Calculated properties

PBEsol run on Hf5CN4 (R-3m, #166), +3% biaxial strain in the (0001) plane finished: unit-cell edge length a = 3.293 Å, c-axis length = 38.18 Å, D_calc = 13.35 g/cm3, avg. NN distance rNN = 2.277 Å, shortest center-to-vertex distance in the N coordination polyhedron = 2.270 Å, maximum first-shell N–neighbour separation r_max = 2.326 Å